{"formula": "adsorbate-free Cu (111) facet", "case": "surface Cu atom (bonded to 9 Cu, and to N of the adsorbate; 0.1 Å above the adsorbate-free surface's top heavy atom; one of 2 alike) beside the adsorbed product of the step N2H4 → NHNH2* + H* (N2H4 dissociates at a bond to H), adsorption density 1.14 nm⁻²", "xc": "PBEsol ΔSCF on r2SCAN+rVV10 geometries", "remark": "the product may have lower forms", "EB(Cu 2p3/2) (EF = 0, calibrated to one experimental line) [eV]": 932.57, "Cu 2p3/2 binding energy shift relative to the substrate peak [eV]": -0.24}